Computed values

Task: estimate the DFT-r2SCAN result for ZrPtGe2 (space group P4/nmm) (at 2 GPa).
Answer: lattice parameter a 3.866 Å, length of lattice vector c 9.170 Å, ρ_calc 10.46 g/cm^3, average distance from each atom to its closest neighbor 2.690 Å, minimum first-shell distance around Zr 2.818 Å and maximum first-shell Zr–neighbour separation r_max 3.103 Å

Q: What does DFT-PBEsol give for Co6BaAs2 (space group P4/mmm, no. 123) ((001) in-plane biaxial strain of +0.8%)?
A: The lattice parameter a is 3.719 Å, the length of lattice vector c is 9.698 Å, the ρ_calc is 7.935 g/cm^3, the average distance from each atom to its closest neighbor is 2.440 Å, the minimum first-shell distance around As is 2.312 Å and the maximum first-shell As–neighbour separation r_max is 2.312 Å.

Q: What does DFT-HSE06 give for Cs6OSe2 (space group P-3m1, no. 164) (at p = 1.5 GPa)?
A: The lattice parameter a is 7.874 Å, the length of lattice vector c is 6.078 Å, the ρ_calc is 4.943 g/cm^3, the average distance from each atom to its closest neighbor is 2.979 Å, the minimum first-shell distance around Cs is 2.795 Å and the maximum first-shell Cs–neighbour separation r_max is 2.795 Å.

Q: What does HSE06+D3 give for 3R-Lu2CCl2 (at p = 1 GPa)?
A: The lattice parameter a is 3.590 Å, the length of lattice vector c is 27.00 Å, the ρ_calc is 7.153 g/cm^3, the average distance from each atom to its closest neighbor is 2.543 Å, the minimum first-shell distance around Cl is 2.694 Å and the maximum first-shell Cl–neighbour separation r_max is 2.694 Å.
In the lab, Lu2CCl2 (3R, R-3m) at ambient pressure shows a = 3.602, c = 27.16 Å.

Q: What does DFT-PBEsol give for Mn2CoInN (space group P4/mmm) (+2% biaxial strain in the (001) plane)?
A: The lattice parameter a is 3.859 Å, the length of lattice vector c is 3.848 Å, the ρ_calc is 8.625 g/cm^3, the average distance from each atom to its closest neighbor is 2.086 Å, the minimum first-shell distance around Mn is 1.929 Å and the maximum first-shell Mn–neighbour separation r_max is 1.929 Å.

Q: What does DFT-r2SCAN give for CdAg5Zn2 (space group I4/mmm)?
A: The lattice parameter a is 6.573 Å, the length of lattice vector c is 6.265 Å, the ρ_calc is 9.601 g/cm^3 and the average distance from each atom to its closest neighbor is 2.802 Å.

Task: estimate the DFT-r2SCAN result for AlGa2B2N5 (space group R3m, no. 160) (at p = 6 GPa).
Answer: lattice parameter a 2.918 Å, length of lattice vector c 35.87 Å, ρ_calc 4.862 g/cm^3, average distance from each atom to its closest neighbor 1.686 Å, minimum first-shell distance around N 1.492 Å and maximum first-shell N–neighbour separation r_max 1.918 Å

Task: estimate the DFT-r2SCAN result for In8Al2P8BiSb (space group Pm, no. 6).
Answer: lattice parameter a 7.313 Å, unit-cell parameter b 4.234 Å, length of lattice vector c 17.37 Å, ρ_calc 4.836 g/cm^3, average distance from each atom to its closest neighbor 2.527 Å and ∠(a, c) of the conventional cell 97.99 °